RPBE ΔSCF on r2SCAN+rVV10 geometries run on Ir(111), with a quarter layer of O in fcc hollows (2×2), P atom (bonded to 3 H, and to Ir of the surface) of intact adsorbed PH3, coverage 0.98 per nm² (remark: not checked against measurements; at best metastable, as a reacted form is lower) finished: XPS chemical shift of P 2p3/2 vs. P bonded to 3 H in PH3(g) (adsorbate-free surface work function added) = -0.88 eV
ωB97M-V//PBE0-D3(BJ) run on gas-phase reaction Mo(NMe2)4 + HF → MoF(NMe2)3 + HNMe2 (remark: not checked against measurements) finished: reaction enthalpy change, ΔH_rxn (298 K) = -51.0 kJ mol⁻¹, Gibbs free energy change of the reaction at 298 K and 1 bar = -64 kJ mol⁻¹, Gibbs free energy change of the reaction at 500 K and 1 bar = -74 kJ mol⁻¹, Gibbs free energy change of the reaction at 700 K and 1 bar = -84 kJ mol⁻¹
r2SCAN+rVV10 run on bare α-Al2O3(0001), ligand transfer O* + SiF4 → O-SiF3* + F*, which hands F to a top Al atom (originally bonded to 3 O), 1.37 nm² cell (remark: the saddle may be that of another motion) finished: Bader charge of the reacting O atom at the transition state = -1.71 e, Bader charge of the reacting Al atom at the transition state = 2.59 e, Bader charge of the reacting Si atom at the transition state = 3.35 e, Bader charge of the reacting F atom at the transition state = -0.88 e
rev-vdW-DF2 run on Al(N(CH3)2)3 adspecies on the (110) surface of Al/Ni-terminated NiAl (remark: this method missed its lab check) finished: adsorption energy (negative values indicate binding) = -2.57 eV, formation energy relative to Al(s), CH4(g), NH3(g) and H2(g) = 2.40 eV
ωB97X-D3(BJ) run on gaseous BCl3(PH3)⁺, doublet, in loosely held pieces, cation of: trichloro(phosphine)boron (remark: DFT may falsely share the charge between the ion's pieces) finished: minimum interatomic separation between B and Cl = 1.699 angstrom, B–P separation = 3.422 angstrom
r2SCAN + Boltzmann transport with a constant mean free path run on monoclinic Ca5Pt2 (C2/c), r2SCAN-relaxed structure, b < c < a (remark: not checked against measurements) finished: Δρ⊥/ρ0 (orbital, averaged over three axes, Bλ = 100 T·nm) = 3.7 %, Δρ⊥/ρ0 (orbital, averaged over three axes, Bλ = 1000 T·nm) = 81 %, ordinary (orbital) longitudinal magnetoresistance averaged over three axes at a field–mean-free-path product of 100 T nm = 2.2 %, ordinary (orbital) longitudinal magnetoresistance averaged over three axes at a field–mean-free-path product of 1000 T nm = 45 %
harmonic transition-state theory on r2SCAN+rVV10//rev-vdW-DF2 run on splitting of Al(CH3)2* into Al(CH3)* + CH3* on the mixed aluminum/scandium-terminated Al3Sc(111) surface (remark: the same calculation in rev-vdW-DF2 missed its lab check on barriers) finished: log10(k1/s⁻¹), forward step, T = 200 °C = 4.1, log10(k1/s⁻¹), forward step, T = 300 °C = 5.6, log10(k1/s⁻¹), forward step, T = 400 °C = 6.6, log10(k_rev/s⁻¹) at 300 °C, per site at unit coverages = 5.3
DFT-r2SCAN run on hexagonal SiC (P63mc), glide on (0001) with slip vector 1/3[2-1-10], shuffle set finished: slip vector magnitude = 3.075 angstrom
DFT-HSE06 run on polar Pca2₁ phase of HfO2 with 3.12 cat.% Sc and 3.12 cat.% Nb, stress-free, one Hf30ScNbO64 SQS, monodomain, 1 = long axis, 3 = polarization direction with fluorite as the nonpolar reference (remark: not checked against measurements) finished: elastic constant C44 = 98 GPa, elastic constant C55 = 90 GPa, elastic constant C66 = 134 GPa
transition-state theory on HSE06-D3(BJ)//r2SCAN+rVV10 run on a-SiO2 (4.1 OH/nm²), MoOCl4 adsorbed, 1.45 nm² supercell (remark: not checked against measurements; one patch of a glass that a learned potential made; the slab has a lower form) finished: Ea(molecular desorption, 250 °C) in the Arrhenius rate law = 0.87 eV, log10 of the molecular desorption rate constant in s⁻¹ at 150 °C = 7.0, log10 of the molecular desorption rate constant in s⁻¹ at 250 °C = 9.0, log10 of the molecular desorption rate constant in s⁻¹ at 350 °C = 10.4, log10 of the molecular desorption rate constant in s⁻¹ at 450 °C = 11.3
rev-vdW-DF2//r2SCAN+rVV10 run on Mo (110), bare, bis(cyclopentadienyl)dihydridomolybdenum adsorbed on a full inhibitor layer of acetic acid (bound by AcOH → C2H3O* + O* + ½ H2; 3.9 per nm²), 1.54 nm² supercell (remark: not checked against measurements) finished: molecular adsorption energy, E(surface + molecule) − E(surface) − E(molecule) = 0.03 eV
DD-r2SCAN run on monoclinic HfO2 (P21/c), Tc on Hf's site, net spin 0 μB at charge +3 and 1 μB at charge +2 finished: offset ΔQ of the potential energy curve minima for charge states +3 and +2 = 2.24 amu^½ Å, largest atom displacement on changing charge state, +3/+2 = 0.15 angstrom
CCSD(T)//ωB97X-D3(BJ) run on gaseous CoClBr2, name: dibromochlorocobalt (remark: not checked against measurements; not a one-electron transition, so may not be a spectrum's first strong band) finished: EA_v = 4.13 eV, anion vertical detachment energy = 4.83 eV
ωB97X-D3(BJ) run on gaseous SiH(NiPr2), name: (diisopropylamido)hydridosilicon finished: E_ZPE = 5.582 eV
rev-vdW-DF2//r2SCAN+rVV10 run on clean (100)-oriented TiN surface, reaction Ru(chd)(CO)3 → C9H7O3Ru* + H* (by C-H scission, on the surface's metal atoms; Ru(chd)(CO)3 = tricarbonyl(1,3-cyclohexadiene)ruthenium) at a full inhibitor layer of acetylacetone (enol) (bound by Hacac → C5H7O2* + ½ H2; 3.4 per nm²), 1.78 nm² supercell (remark: not checked against measurements; from a constrained structure, not a true saddle; its electronic state is in doubt) finished: barrier height measured from the adsorbed state = 5.27 eV
r2SCAN+rVV10 run on β-Si3N4(0001) with mixed NH2 (6.0 per nm²) and NH (6.0 per nm²) termination, reaction N-H* + SiH2(NEt2)2 → N-SiH2(NEt2)* + HNEt2 (first ligand exchange), 1.50 nm² surface cell finished: transition-state interatomic distance of the H–N bond made in the reaction = 1.35 angstrom, transition-state interatomic distance of the Si–N bond made in the reaction = 1.90 angstrom, R(N-H) in the transition-state geometry, bond broken = 1.31 angstrom, R(Si-N) in the transition-state geometry, bond broken = 1.92 angstrom, lower bound on the imaginary frequency of the transition state = 1380 1/cm